DFT results

Q: What does DFT-r2SCAN give for tetragonal Mg$_{3}$MnScN$_{4}$ (I$\bar{4}$m2, tetragonal)?
A: The maximum atomic magnetic moment μ$_{max}$ is 3.19 Bohr magnetons, the net magnetization is 0.00 T and the energy of the lowest non-ferromagnetic order relative to the ferromagnetic state is -1 meV per magnetic atom.

Task: estimate the DFT-r2SCAN result for the (100) surface of tetragonal CaNi$_{4}$Ga$_{2}$ (P4$_{2}$/mnm, tetragonal) (no spin).
Answer: E$_{surf}$ 1.48 J/m²

Q: What does r²SCAN+U give for hexagonal ScAlO$_{3}$ (P6$_{3}$/mmc, hexagonal)?
A: The formation enthalpy is -3.65 eV per atom.

Q: What does DFT-r2SCAN give for AgPtAuO2 (Cmc21)?
A: The formation enthalpy is -0.37 eV per atom.

Task: estimate the r²SCAN+rVV10 result for the (211) surface of Zr3NbFe8 (P-4m2).
Answer: E$_{surf}$ 2.72 J/m²

Q: What does r²SCAN+rVV10 give for monoclinic TiP$_{3}$N$_{6}$ (C2/c, monoclinic) (remark: the magnetic order is undecided)?
A: The total magnetic moment per atom is 0.10 μ_B/atom.

Q: What does r²SCAN+DMFT at 600 K with a fixed double counting give for tetragonal VRu$_{3}$Si$_{2}$ (P4/nmm, tetragonal) (double counting: fixed, bands: r2scan, kelvin: 600)?
A: The spectral weight on magnetic ions normalised to the total at the poorer edge of the DMFT energy gap, assigned 0 if there is no gap or a broad band sets it is 0.00 %.

Task: estimate the DFT-r2SCAN result for the (001) surface of Na5LiB6O12 (P1).
Answer: E$_{surf}$ 0.65 J/m²

Task: estimate the DFT-r2SCAN result for Sc3Ti3Mn6Ge4Si2 (P-62m).
Answer: total magnetic moment per atom 0.81 μ_B/atom

Q: What does DFT-r2SCAN give for rhombohedral Fe$_{2}$SiO$_{4}$ (R3m, rhombohedral)?
A: The bulk modulus K is 207 GPa.
Experiment gives Fe2SiO4 (spinel (ringwoodite), Fd-3m) a bulk modulus of 207 GPa (anhydrous, K' fixed at 4.8).

Task: estimate the DFT-r2SCAN result for tetragonal Ti$_{5}$W$_{3}$In$_{2}$ (P4/mmm, tetragonal).
Answer: density 9.86 g/cc, energy above the convex hull of competing phases 21 meV atom⁻¹, cohesive energy per atom 5.38 eV per atom and electronic density of states at the Fermi level N(E$_{F}$) 0.59 per eV per atom

Q: What does r²SCAN+rVV10 give for triclinic In$_{2}$SnO$_{5}$ (P$\bar{1}$, triclinic)?
A: The density is 7.11 g/cc, the energy above the convex hull of competing phases is 64 meV atom⁻¹ and the cohesive energy per atom is 4.74 eV per atom.

Task: estimate the DFT-r2SCAN result for La3Pd3Ge (Imm2).
Answer: formation enthalpy -0.88 eV per atom

Q: What does DFT-HSE06 give for monoclinic Ca$_{2}$Cu$_{5}$Co$_{4}$AuGe$_{4}$O$_{24}$ (P2/m, monoclinic)?
A: The theoretical band gap E$_{g}$ is 1.45 eV.

Q: What does a learned potential, on a structure that the potential relaxed and DFT didn't give for orthorhombic MgCoSb$_{2}$ (Pbcn, orthorhombic)?
A: The volume of the MLFF-optimized structure without DFT optimization is 20.27 Å³ per atom, the formation energy from a machine-learning potential on its own relaxed structure without DFT relaxation is -0.132 eV per atom and the ΔE$_{MLIP}$ vs. competing phases (MLIP-relaxed, not DFT-relaxed) is 201 meV atom⁻¹.

Task: estimate the DFT-r2SCAN result for SrYMgZr2N5 (R3m).
Answer: energy above the convex hull of competing phases 60 meV atom⁻¹ and cohesive energy per atom 5.90 eV per atom